Computed values

[B3LYP-D4/C-PCM with no outer waters] [NbO(HSO4)(SO4)(H2O)3] in water, pentagonal bipyramidal, singlet, ligand bound by 3 sulfuryl O, protonated at sulfuryl O; ligand, in any protonation state: sulfate: shortest bond length from Nb to the ligand's sulfuryl O = 2.123 Å, longest bond length from Nb to the ligand's sulfuryl O = 2.265 Å, Nb–O_oxo distance = 1.704 Å, bond length R(Nb–OH₂) = 2.175 Å
[DD-r2SCAN + one-dimensional multiphonon theory with HSE06 coupling] monoclinic HfO2 [P21/c], In on Hf's site next to interstitial H, net spin 1 μB at charge -1 and 0 μB at charge -2, in a metastable form at charge -2 (remark: one charge is never the lowest (negative U); a lower electronic state was found; the pair isn't bound at some charges; such values missed their lab check badly, and real capture can be far faster): direct nonradiative multiphonon electron capture cross section at T = 300 K, initial charge state -1 = 4.6e-17 cm²
[RPBE on r2SCAN+rVV10 geometries] Mo/o-ZrO2/Mo stack in short circuit ((001)-oriented Pca2_1 film, (110)-oriented metal), 8 cation planes thick, bcc Mo strained to fit the film, abrupt single-domain model, polarization counted from cubic fluorite, with 1/2 N added for each outermost cation at its top interface, polarized toward the top interface (remark: not checked against measurements): Φn(top interface) − Φn(stoichiometric top interface) = -0.48 eV
[a mean-field microkinetic model on RPBE//rev-vdW-DF2 (worse than guessing on published processes)] thermal ALD of Co on Co(0001) from Co(acac)2, then chd, doses: 10 Pa for 2 s then 100 Pa for 10 s, with 5 s purges, acac: acetylacetonate, chd: 1,3-cyclohexadiene (remark: this model missed its lab check; the model has no sink for the precursor's carbon, so any that stays limits growth; saturation is unsure, as dense layers rebuild the surface; no growth of Co, with solid C favoured; that may be false, as this functional puts deposition too far uphill): net GPC (Co, 300 °C) = 0.00 atoms/nm², net GPC (Co, 400 °C) = 0.00 atoms/nm²
[r²SCAN] titanium aluminide (TiAl) [No. 123], substrate-free layer, 2.95 nm thick, parallel to the (110) plane, hkl of the four-atom cell, 21 atomic planes, Al/Al terminations, at 300 K, transport direction [1-10] (remark: not checked against measurements; magnetic here, unlike the bulk, perhaps spuriously; functionals differ widely on its moments): width-normalized ballistic conductance at ΔEF = -0.2 eV = 23.9 G₀/nm, width-normalized ballistic conductance at ΔEF = -0.1 eV = 23.8 G₀/nm, width-normalized ballistic conductance at ΔEF = +0.1 eV = 23.9 G₀/nm, width-normalized ballistic conductance at ΔEF = +0.2 eV = 24.1 G₀/nm
[HISS] silicon-I, substitutional Au impurity neighboring a Li interstitial, total spin moment of 2 μB in the 0 charge state and 1 μB in the -1 charge state (remark: the spin is unsure): total mass-weighted distortion ΔQ (0/-1) = 1.78 amu^½ Å, largest atom displacement on changing charge state, 0/-1 = 0.09 Å
[BEEF-vdW on rev-vdW-DF2 geometries] bare MgO(100), ordered monolayer of the sulfonic acid C10H5F17O3S (R-SO3H → RSO3* + H*, R = 1H,1H,2H,2H-perfluorodecyl, H* on a surface anion) (remark: this kind of calculation missed its lab check): energetically most favorable coverage on a per-molecule basis (out of 2.84, 3.25 and 3.79) = 3.79 molecules/nm²
[r2SCAN molecular dynamics] substrate-free single-layer h-BN, one impact of a neutral 5 eV Cl atom, along the surface normal, projectile path 0.71 Å from B and 0.73 Å from N, each at the top of the surface, 0 K slab, depths from the highest atom of the host, negative above it (remark: one trajectory, not a mean): shortest projectile–atom distance in the 165.9 fs snapshot = 3.72 Å